Computed values

When a Ge dangling bond (backed by two O and one Ge) near the interface of GeO2 on Ge(001) (model 2) (1.1 Å into the amorphous GeO2 from interface 1, total charge 0, reaction: Ge• + HCl → Ge-Cl + H) is calculated with HISS (remark: one path at one site in one model; the released atom ends up bonded, not free; may include a change elsewhere in the stack; not checked against measurements), the saddle-point energy relative to the neutral dangling bond and HCl at infinite separation is 0.71 eV.